Computed values

[HSE06 on r²SCAN+rVV10 geometries] layered hexagonal AlN co-doped with 12.5 cat% Sr and 12.5 cat% Zr, held flat, fully relaxed Al36Sr6Zr6N48 supercell, one special quasi-random structure (remark: not checked against measurements): E_VBM − E_VBM(wurtzite), aligned at the anions = -0.38 eV, CBM relative to wurtzite CBM (aligned at the anions) = 0.25 eV
[HSE06 on r²SCAN+rVV10 geometries] layered hexagonal GaN co-doped with 4.17 cat% Be and 4.17 cat% Ti, held flat, fully relaxed Ga44Be2Ti2N48 supercell, one special quasi-random structure (remark: not checked against measurements): E_VBM − E_VBM(wurtzite), aligned at the anions = 0.53 eV, CBM relative to wurtzite CBM (aligned at the anions) = -0.04 eV
[HSE06 on r²SCAN+rVV10 geometries] ZB ZnS containing 16.7% cadmium (cation basis), fully relaxed Zn40Cd8S48 supercell, one special quasi-random structure (remark: not checked against measurements): E_VBM − E_VBM(wurtzite), aligned at the anions = -0.02 eV, CBM relative to wurtzite CBM (aligned at the anions) = -0.08 eV
[HSE06 on r²SCAN+rVV10 geometries] zinc blende AlN with Be on 4.17% of the cation sites and Zr on 4.17% of the cation sites, stress-free, one quasi-random Al44Be2Zr2N48 cell (remark: not checked against measurements): E_VBM − E_VBM(wurtzite), aligned at the anions = 0.16 eV, CBM relative to wurtzite CBM (aligned at the anions) = -1.05 eV